Computed values

We ran r²SCAN on orthorhombic V3CAs(010) in Cmcm and found that its surface formation energy is 1.67 J/m². When the (221) surface of U3Ge in Pm-3m is calculated with r²SCAN, the surface formation energy is 1.51 J/m². When orthorhombic MoSiB(010) in Cmcm is calculated with r²SCAN, the surface formation energy is 1.34 J/m². When cubic Pd3Se4(111) in Fd-3m is calculated with RPBE, the surface formation energy is 0.32 J/m².